1. c-BN, palladium substitutional on boron: DD-RSH-CAM r_min(Pd–N), charge state q = -1 1.90 angstrom, off-centre displacement of the Pd atom at charge -1 0.10 angstrom, r_min(Pd–N), charge state q = -2 1.92 angstrom, off-centre displacement of the Pd atom at charge -2 0.03 angstrom, r_min(Pd–N), charge state q = -3 1.94 angstrom, off-centre displacement of the Pd atom at charge -3 0.02 angstrom